DFT results

interstitial H in amorphous InGaZnO4 of low density (5.53 g/cm³), 168-atom sample no. 4, Fermi level at the conduction band minimum, against ½H2 / HISS (remark: a learned potential made the glass; the activation energy is too high, to judge by measurements; corrected for the glass's own relaxation) / E_f + E_m (lowest formation energy, long-range migration barrier), q = +1: 0.65 eV
AlMe2Cl adsorbed on α-cristobalite SiO2(101) with 4.9 Cl per nm², coverage 0.61 per nm², reacted: split into AlCH3Cl2 (with Cl from the surface, on Cl) and CH3 (on Si), 1 Al-C bond opened / HSE06-D3//r²SCAN+rVV10 (remark: not checked against measurements; counts from the monomer, though the vapour can be largely dimers; other products may be lower) / E_ads for reactive adsorption from the gas phase (negative if exothermic): -1.40 eV